{"formula": "Mg_4 cluster on the bare CoSi2(111) surface, Si-Co-Si trilayer termination", "case": "lowest in energy among the heaped or upright isomers", "xc": "r2SCAN+rVV10", "closest Mg···Mg contact within the cluster [Å]": 3.12, "nearest-neighbour distance to surface Si [Å]": 2.60, "cluster net charge from Bader analysis [e]": 3.95, "m_s of the cluster (Hirshfeld, net) [Bohr magnetons]": 0.4, "cluster–support adhesion energy, E_adh (gas-phase cluster fixed in the adsorbed geometry as reference, positive for binding) [eV]": 8.29}
{"formula": "a 6-atom Mg cluster on monolayer h-BN", "case": "lowest flat-lying form", "xc": "r2SCAN+rVV10", "closest Mg···Mg contact within the cluster [Å]": 3.10, "nearest-neighbour distance to surface N [Å]": 3.62, "cluster net charge from Bader analysis [e]": 0.25, "m_s of the cluster (Hirshfeld, net) [Bohr magnetons]": 0.0, "cluster–support adhesion energy, E_adh (gas-phase cluster fixed in the adsorbed geometry as reference, positive for binding) [eV]": 0.90}